Q: What does r2SCAN ΔSCF give for the F_O–v_O center in cubic Y₂O₃ (charge +1, atom: Y with 4 O at 2.22 to 2.30 Å and 1 F at 2.35 Å, 2.3 Å from the defect) (remark: such values missed their lab check, which had only other elements)?
A: The yttrium 3d core-electron binding energy minus its value at the same site in the defect-free lattice is 0.07 eV, the Y 3d XPS chemical shift vs. the mean of all yttrium sites in the defect-free crystal is 0.05 eV, the initial-state component of the yttrium 3d XPS chemical shift, referenced to the same crystallographic site in the defect-free host is 0.57 eV and the screening contribution to the Y 3d binding-energy shift with respect to the corresponding site in the pristine crystal is -0.50 eV.